compound & case & theory & remark & N$_{contacts}$/A for O(film)–Mo(electrode) [per nm²] & shortest distance from a film oxygen atom to an electrode molybdenum atom [Å] & mean interfacial bond length between film O and electrode Mo [Å] & N$_{contacts}$/A for Hf(film)–Mo(electrode) [per nm²] & shortest distance from a film hafnium atom to an electrode molybdenum atom [Å] & mean interfacial bond length between film Hf and electrode Mo [Å] \\
\hline
MFM capacitor at V = 0 (film: Pca21 Hf$_{0.5}$Zr$_{0.5}$O$_{2}$ (001), both electrodes: Mo (110)) & 8 cation planes thick, ordered alloy, bcc Mo strained to fit the film, abrupt single-domain model, polarization counted from cubic fluorite, with Sr in place of all the outermost cations and 1 O removed for each outermost cation at its top interface, polarized away from the top interface, at the interface that the polarization points toward & r2SCAN+rVV10 & not checked against measurements; the film reconstructed here & 11.4 & 2.09 & 2.17 & 13.9 & 2.80 & 3.29 \\
MFM capacitor at V = 0 (film: Pca21 HfO$_{2}$ (001), both electrodes: Mo (110)) & 8 cation planes thick, bcc Mo strained to fit the film, abrupt single-domain model, polarization counted from cubic fluorite, with 1/2 H added for each outermost cation at its top interface, polarized away from the top interface, at the interface that the polarization points toward & r2SCAN+rVV10 & not checked against measurements & 8.9 & 2.06 & 2.14 & 28.0 & 2.81 & 3.22 \\